DFT results

a parallel bilayer of GaSe midway between AbbA BccB and AbbA CaaC stacking (sites lettered from the bottom, anions in capitals, doped by two symmetric gates, carriers at 300 K, atoms held fixed) was studied in r2SCAN+rVV10 (remark: not checked against measurements), where its electronic free energy relative to AbbA BccB stacking with 3×10¹³ electrons per cm² equals 13.91 meV per unit cell.